Simulation summary

Cu_Mn in theta-manganese mononitride (1 in 16) was studied in GGA-PBEsol, where its density of states within about 0.4 eV of the Fermi level equals 0.518 states/eV per atom, its spin polarisation near the Fermi level equals 5.82 %, its net spin moment of the cell equals 4.11 μB and its largest spin moment on one atom equals 2.786 μB.
Ca2Au2Mg3ZnGa2 [C2] was studied in r2SCAN+SOC, where its density of states within about 0.4 eV of the Fermi level equals 0.375 states/eV per atom.
La2AgCu [P4/mmm] was studied in GGA-PBEsol (remark: without LO-TO splitting), where its highest zone-center phonon equals 118 cm⁻¹.
Y3RuAl3Sn2 [P-62m] was studied in r2SCAN+SOC (remark: doubtful: it includes the strain energy of another functional's geometry), where its formation energy equals -0.76 eV per atom.
The (100) surface of Ba2Au [I4/mcm] (7.8 Å film) was studied in PET-MAD-S 1.6 (machine-learned potential), where its surface energy equals 0.35 J/m².
Within GGA-PBEsol, NdTlMo2O8 [P4/nnc] is found to have a formation energy of -2.24 eV per atom.
Pt substituting for Pd in Ba8Pd3Cu [R-3m] (1 in 6) was studied in r²SCAN, where its lattice constant a equals 9.258 Å, its lattice constant c equals 22.79 Å, its mean distance from the doped site to its 6 nearest neighbours equals 3.136 Å and its change in volume per atom equals -0.130 %.
A neutral P vacancy (site 6 of 6) in In3AlNP3 [Cm] (48-atom cell, from the pure elements) was studied in GGA-PBEsol, where its formation energy equals 1.80 eV.
Within SevenNet-0 (machine-learned potential), ZrTiV2N4 [R-3m] is found to have a shear modulus (Hill average) of 66.67 GPa, a Young's modulus (Hill average) of 183.5 GPa, an elastic constant C11 of 363.8 GPa, an elastic constant C12 of 241.7 GPa, an elastic constant C13 of 194.2 GPa and an elastic constant C33 of 281.5 GPa.
A (100)-oriented surface of YCu4Zn2 [I4/mmm] (15.9 Å film) was studied in GGA-PBEsol, where its surface energy equals 1.63 J/m².
A (111)-oriented surface of Co3Ni [Pm-3m] (6.0 Å film) was studied in HSE06 (remark: doubtful: the cells may be in different spin or electronic states, so their differences needn't come from the stated change), where its magnetic moment equals 1.58 μB per atom.
Within HSE06, a (11-20)-oriented surface of MgZn4S3Te2 [R3m] (6.0 Å film) is found to have an ionization energy of 6.22 eV.
Within optB88-vdW, a (10-10)-oriented surface of Y2Rh3Si [P6_3/mmc] (4.7 Å film) (remark: doubtful: it includes the strain energy of another functional's geometry) is found to have a surface energy of 1.82 J/m².
Se_S^× (site 2 of 2) in Pb7S3Se4 [C2/m] (28-atom cell, from the pure elements) was studied in HSE06 (remark: doubtful: it includes the strain energy of another functional's geometry), where its formation energy equals -0.14 eV.
Within r²SCAN, a (110)-oriented surface of Mg3HfAu4 [P4/mmm] (6.9 Å film) is found to have a work function of 3.96 eV.
Within PET-OMat-S (machine-learned potential), HfZr3Ti2Ni2 [I4mm] is found to have a bulk modulus of 114 GPa.
Within r2SCAN+rVV10, V_Co^× in filled skutterudite Co4SnSb12 (34-atom cell, from the pure elements) (remark: doubtful) is found to have a formation energy of 1.39 eV.
Within r²SCAN, Sn_Al in Mg3Pt3Al2 [P6_3/mcm] (1 in 8) is found to have a density of states within about 0.4 eV of the Fermi level of 0.316 states/eV per atom.
Pb substituting for Ga in SrIn6Ga2 [P4/mmm] (1 in 8) was studied in r²SCAN, where its substitution energy equals 0.38 eV.
Cd_Ga (site 3 of 3) in ScCu4Ga3O8 [P2/m] (1 in 6) was studied in GGA-PBEsol, where its substitution energy equals 2.92 eV.
Within HISS, ZrNi4Cu [F-43m] is found to have a density of states within about 0.4 eV of the Fermi level of 0.369 states/eV per atom.
Within HSE06, a (110)-oriented surface of CaMgLa2 [P4mm] (13.0 Å film) (remark: doubtful: it includes the strain energy of another functional's geometry) is found to have a surface energy of 0.64 J/m².
Within r²SCAN, a neutral B interstitial in Zr5RhZn4 [P4/mmm] (40-atom cell) is found to have a density of states within about 0.4 eV of the Fermi level of 0.488 states/eV per atom.
Within HSE06, a (0001) film of Mn3Fe (about 12 Å thick ({0001} on the underlying hexagonal axes), with Sn for the outermost Fe) is found to have a density of states within about 0.2 eV of the Fermi level of 0.555 states/eV per atom.